DFT results

We ran r²SCAN with HSE06 band edges on the point defect V_S in Ag₂Ga₂TeS₃ (space group C2) (4c position, (x, y, z) = (0.25, 0.71, 0.7)) (remark: further charges may be stable) and found that its no. of unpaired electrons for defect charge +2 is 0.00, its no. of unpaired electrons for defect charge 0 is 0.00, its no. of unpaired electrons for defect charge -1 is 1 and its no. of unpaired electrons for defect charge -2 is 0.00.

We ran r²SCAN with HSE06 band edges on the point defect C_As in Ti₂Ir₂BiAs (space group Pm) (Wyckoff position 1a (0.99, 0, 0.51)) (remark: further charges may be stable) and found that its no. of unpaired electrons for defect charge 0 is 1 and its no. of unpaired electrons for defect charge -1 is 0.00.

When the point defect V_O in Sr₆Y₂Ga₄O₁₅ (space group C2) (4c position, (x, y, z) = (0.07, 0.64, 0.69)) is calculated with r²SCAN with HSE06 band edges (remark: further charges may be stable; From another starting structure this defect rearranged the whole cell, so a lower form exists, its energies are upper limits, and its levels may be wrong), the no. of unpaired electrons for defect charge +2 is 0.00, the no. of unpaired electrons for defect charge +1 is 1 and the no. of unpaired electrons for defect charge 0 is 0.00.

When the point defect V_Hg in Mg₂HgZnS₄ (space group I-42m) is calculated with r²SCAN with HSE06 band edges, the no. of unpaired electrons for defect charge +3 is 1, the no. of unpaired electrons for defect charge +2 is 0.00, the no. of unpaired electrons for defect charge -1 is 1 and the no. of unpaired electrons for defect charge -2 is 0.00.